monoclinic Sr₂Cu₂ThS₅ (C2/m) by HSE06 => lowest formation energy of an AB + BA antisite defect pair 0.87 eV
Al2SiTe (I-42d) by r2SCAN => lowest formation energy of an AB + BA antisite defect pair 0.77 eV
rhombohedral Co₁₂Ga₃Ge (R3̄m) by r2SCAN => lowest formation energy of an AB + BA antisite defect pair -0.12 eV
CaCu5-type lanthanum pentanickel by r2SCAN (remark: another defect is cheaper) => lowest formation energy of an AB + BA antisite defect pair 4.49 eV
tetragonal CaZn₁₁ (I4₁/amd), elements: metals by PBEsol => lowest formation energy of an AB + BA antisite defect pair 3.16 eV
tetragonal MgGa₂SnN₄ (I4̄), elements: metals by r2SCAN => lowest formation energy of an AB + BA antisite defect pair 0.35 eV
CaPd2Si2 (I4/mmm) by r2SCAN => lowest formation energy of an AB + BA antisite defect pair 1.29 eV
orthorhombic ordered Cu₂Te₀.₅Se₂.₅ (Pmmn) by r2SCAN => lowest formation energy of an AB + BA antisite defect pair 0.43 eV
Ag2BeGeSe4 (I-4) by r²SCAN+rVV10 => lowest formation energy of an AB + BA antisite defect pair 0.85 eV
rhombohedral Sc₂MgO (R3̄m) by r2SCAN => lowest formation energy of an AB + BA antisite defect pair 1.32 eV
tetragonal RhPd₃ (I4/mmm) by r2SCAN => lowest formation energy of an AB + BA antisite defect pair -0.13 eV
BaLaCuS3 (Cmcm) by r2SCAN => lowest formation energy of an AB + BA antisite defect pair 1.20 eV
Heusler LiNi₂Ge (Fm3̄m) by r2SCAN => lowest formation energy of an AB + BA antisite defect pair 0.32 eV
orthorhombic ScFeAl (Amm2) by r2SCAN => lowest formation energy of an AB + BA antisite defect pair 0.01 eV
orthorhombic AgMg₂AlS₄ (Pmn2₁), elements: metals by r²SCAN+rVV10 => lowest formation energy of an AB + BA antisite defect pair 0.45 eV
half-Heusler TiPtSn (F4̄3m), elements: metals by r2SCAN => lowest formation energy of an AB + BA antisite defect pair 2.86 eV
tetragonal ErNbSi (P4/nmm) by r2SCAN => lowest formation energy of an AB + BA antisite defect pair 2.30 eV
Pu2In (P63/mmc) by r2SCAN => lowest formation energy of an AB + BA antisite defect pair 1.06 eV
cubic FePd₆Au (Fm3̄m), elements: metals by r2SCAN => lowest formation energy of an AB + BA antisite defect pair -0.85 eV
tetragonal NaZnAs (P4/nmm) by r2SCAN => lowest formation energy of an AB + BA antisite defect pair 1.96 eV
orthorhombic NiBi₃ (Pnma) by r²SCAN+rVV10 (remark: another defect is cheaper) => lowest formation energy of an AB + BA antisite defect pair 3.23 eV
monoclinic Ag₂Ga₂Te₃Se (C2) by r²SCAN+rVV10 => lowest formation energy of an AB + BA antisite defect pair 1.12 eV
cubic ScFePd₆ (Fm3̄m) by r2SCAN => lowest formation energy of an AB + BA antisite defect pair -0.32 eV
Mg7Ag2 (P-3m1) by r2SCAN => lowest formation energy of an AB + BA antisite defect pair -0.03 eV